At the HSE level, La₂MgSiO₆ (R3̄) shows a volume of 11 Å³ per atom.
At the revTPSS level, CO2 (P42/mnm) (at 2 GPa) shows an electron effective mass m* of 0.75 mₑ.